Simulation summary

r2SCAN-D4/SMD//B3LYP-D4 with no outer waters run on the aqueous conversion of [Y(C2H4O7P2)(H2O)4]⁻ (capped trigonal prismatic, singlet, ligand bound by 3 phosphoryl O, protonated at alcohol O) to [Y(C2H5O7P2)(OH)(H2O)5]⁻ (square antiprismatic, singlet, ligand bound by 2 phosphoryl O, protonated at alcohol O and phosphoryl O), balanced by liquid water; ligand, in any protonation state: 1-hydroxyethane-1,1-diphosphonate (remark: not checked against measurements) finished: standard Gibbs free energy change at 25 °C = 23.3 kJ mol⁻¹
LC-ωPBE-D3(BJ)/SMD//B3LYP-D4 with no outer waters run on aqueous conversion of [Fe(C6H12NO4)(H2O)2]²⁺ (distorted octahedral, sextet, ligand bound by 2 alcohol OH, 1 amine N and 1 carboxyl O, protonated at coordinated alcohol O ×2) to [Fe(C6H13NO4)(OH)(H2O)4]²⁺ (octahedral, sextet, ligand bound by 1 carboxyl O, protonated at alcohol O ×2 and amine N), balanced by liquid water; ligand, in any protonation state: bicinate (remark: not checked against measurements) finished: standard Gibbs free energy change at 25 °C = 20.2 kJ mol⁻¹
LC-ωPBE-D3(BJ)/SMD//B3LYP-D4 with no outer waters run on aqueous conversion of [MnBr(H2O)5]⁺ (octahedral, sextet) to [MnBr(H2O)6]⁺ (pentagonal bipyramidal, sextet), atom balance closed with H2O(liq) (remark: not checked against measurements) finished: standard Gibbs free energy change at 25 °C = 35.9 kJ mol⁻¹
ωB97M-V/SMD//B3LYP-D4 with no outer waters run on aqueous conversion of [Hf(C6H8N3O2)(OH)3(H2O)] (capped octahedral, singlet, ligand bound by 1 amine N, 1 carboxyl O and 1 ring N, protonated at ring N) to [Hf(C6H8N3O2)(OH)3] (octahedral, singlet, ligand bound by 1 amine N, 1 carboxyl O and 1 ring N, protonated at ring N), balanced by liquid water; ligand, in any protonation state: L-histidinate (remark: not checked against measurements) finished: standard Gibbs free energy change at 25 °C = -18.7 kJ mol⁻¹